Within DFT-PBEsol, CrFe₂ScN (P4/mmm, no. 123) (remark: doubtful: the cell isn't fully relaxed) is found to have a compression modulus of 201 GPa. Cs₂KRbAu₂P₂ (Pm, no. 6) was studied in DFT-HSE06, where its calculated E_gap equals 1.57 eV.